- fcc Cu Σ13 (320)[001] symmetric tilt grain boundary containing Sb, solute at the Cu site with the most free volume, 1 atom per 0.69 nm²: r2SCAN meta-GGA (remark: this method missed its lab check) dopant or impurity segregation energy, bulk Cu substitutional site as zero (negative if trapped) -1.00 eV